Simulation summary

According to HSEsol, the (101) surface of Rh3Si (I4/mcm) (10.8 Å film) has a density of states N(E) averaged over approximately E$_F$ ± 0.2 eV of 0.561 states/eV per atom.
According to r²SCAN+rVV10, monoclinic NiRhY$_3$(010) (P2$_1$/m) (slab thickness = 7.9 Å) has a density of states N(E) averaged over approximately E$_F$ ± 0.2 eV of 0.819 states/eV per atom.
According to hybrid DFT (HSE06), monoclinic GaPd$_2$Sr$_2$(100) (C2/c) (slab thickness = 9.8 Å) has a density of states N(E) averaged over approximately E$_F$ ± 0.2 eV of 0.414 states/eV per atom.
According to DFT (r2SCAN), tetragonal SnGa$_2$In(101) (P4/nmm) (slab thickness = 12.3 Å) (remark: doubtful) has a density of states N(E) averaged over approximately E$_F$ ± 0.2 eV of 0.428 states/eV per atom.
At the r²SCAN-L level, tetragonal Sn$_3$AsTe$_2$ (I4/mmm) (remark: doubtful) shows a density of states N(E) averaged over approximately E$_F$ ± 0.2 eV of 0.425 states/eV per atom.
At the DFT (PBEsol) level, rhombohedral FeCr$_3$(0001) (R$\bar{3}$m) (slab thickness = 6.4 Å) shows a density of states N(E) averaged over approximately E$_F$ ± 0.2 eV of 1.325 states/eV per atom, a spin polarisation near the Fermi level of 8.39 % and a maximum site-projected spin moment of 2.125 μB.
According to DFT (r2SCAN), trigonal Sn$_6$Cu$_5$Au(11$\bar{2}$0) (P$\bar{3}$1m) (slab thickness = 7.2 Å) has a density of states N(E) averaged over approximately E$_F$ ± 0.2 eV of 0.520 states/eV per atom.
According to hybrid DFT (HSE06), orthorhombic PtMo$_2$Ti$_3$(010) (Cmmm) (slab thickness = 6.6 Å) has a density of states N(E) averaged over approximately E$_F$ ± 0.2 eV of 0.789 states/eV per atom.
According to PBEsol+SOC, RuCo2Al (Fm-3m) has a density of states N(E) averaged over approximately E$_F$ ± 0.2 eV of 0.818 states/eV per atom, a maximum site-projected spin moment of 1.451 μB and a maximum absolute m$_{orb}$ over all atomic sites of 0.054 μB.
At the TM level, tetragonal PdBaP (I4$_1$md) shows a density of states N(E) averaged over approximately E$_F$ ± 0.2 eV of 0.590 states/eV per atom.
At the DFT (r2SCAN) level, orthorhombic MoTaHf$_2$Si$_2$(100) (Pmn2$_1$) (slab thickness = 5.3 Å) shows a density of states N(E) averaged over approximately E$_F$ ± 0.2 eV of 0.789 states/eV per atom.
At the optB88-vdW level, tetragonal Sn$_4$Au$_5$ (I4/m) shows a density of states N(E) averaged over approximately E$_F$ ± 0.2 eV of 0.420 states/eV per atom.
At the HISS level, hexagonal Pd$_2$YSi(10$\bar{1}$0) (P6$_3$/mmc) (slab thickness = 7.3 Å) shows a density of states N(E) averaged over approximately E$_F$ ± 0.2 eV of 0.578 states/eV per atom.
At the DFT (PBEsol) level, monoclinic Zn$_2$SnCdTe$_4$ (C2/m) shows a density of states N(E) averaged over approximately E$_F$ ± 0.2 eV of 0.171 states/eV per atom.
At the DFT (r2SCAN) level, the (010) surface of Au3Sb2 (Ibam) (17.0 Å film) shows a density of states N(E) averaged over approximately E$_F$ ± 0.2 eV of 0.427 states/eV per atom.
At the DFT (PBEsol) level, a (10$\bar{1}$0)-cut slab of NiCoGe (about 11 Å thick, orientation given in the ordered crystal's axes, with ruthenium in place of the outermost cobalt) shows a density of states N(E) averaged over approximately E$_F$ ± 0.2 eV of 1.066 states/eV per atom, a spin polarisation near the Fermi level of -21.66 % and a maximum site-projected spin moment of 0.805 μB.
At the DFT (PBEsol) level, tetragonal PtCs$_3$O$_4$(100) (I4/mmm) (slab thickness = 6.7 Å) shows a density of states N(E) averaged over approximately E$_F$ ± 0.2 eV of 1.367 states/eV per atom.
At the DFT-LDA level, tetragonal In$_5$ZnMg$_4$(110) (P4/mmm) (slab thickness = 4.5 Å) (remark: doubtful) shows a density of states N(E) averaged over approximately E$_F$ ± 0.2 eV of 0.532 states/eV per atom.
At the mBEEF level, monoclinic Pd$_2$La$_2$Mg$_3$(100) (C2/m) (slab thickness = 4.8 Å) shows a density of states N(E) averaged over approximately E$_F$ ± 0.2 eV of 0.926 states/eV per atom.
According to DFT (PBEsol), a (110)-cut slab of BiRu$_2$Sc (t ≈ 9 Å, outermost Ru atoms replaced with Os) has a density of states N(E) averaged over approximately E$_F$ ± 0.2 eV of 0.838 states/eV per atom.
According to BEEF-vdW, orthorhombic Pd$_2$CoHf$_6$(010) (Amm2) (slab thickness = 6.9 Å) has a density of states N(E) averaged over approximately E$_F$ ± 0.2 eV of 1.089 states/eV per atom.
According to hybrid DFT (HSE06), hexagonal Al$_3$CuZr$_3$Si$_2$ (P$\bar{6}$2m) has a density of states N(E) averaged over approximately E$_F$ ± 0.2 eV of 0.240 states/eV per atom.
According to TASK, the (001) surface of Pd4Cu5 (Immm) (10.6 Å film) has a density of states N(E) averaged over approximately E$_F$ ± 0.2 eV of 0.463 states/eV per atom.
According to DFT (PBEsol), tetragonal AlZn$_4$Pd$_5$(110) (P4/mmm) (slab thickness = 8.6 Å) (remark: doubtful) has a density of states N(E) averaged over approximately E$_F$ ± 0.2 eV of 0.303 states/eV per atom.